According to r2SCAN+rVV10, a Si atom (bonded to 4 O, and to O of the surface) of intact adsorbed Si(OEt)4 on bare, unpassivated (001) surface of the monoclinic polymorph of HfO2 (coverage = 0.95/nm2) (remark: the surface is metastable, as it has a lower form; partly dissociated, with a bond stretched by over 18%; at best metastable, as a reacted form is lower) has a shortest Si-O bond distance of 1.63 Å, a largest bond length d(Si–O) of 1.95 Å, a silicon–oxygen bond distance to the surface of 1.65 Å and a vertical distance above the highest heavy atom of the adsorbate-free surface of 1.1 Å.